{"formula": "AgUF6", "sg": "No. 84", "case": "substrate: Si(001)", "xc": "r2SCAN", "strain ε at the optimal simple lattice match with Si(001) [%]": 0.6, "epitaxial strain on silicon (001) at the optimal symmetry-conserving lattice match [%]": 0.6, "misfit strain for the best simple symmetry-preserving match to Si(001) [%]": 0.6, "minimum matching area on Si(001) within 2% lattice mismatch [Å²]": 30}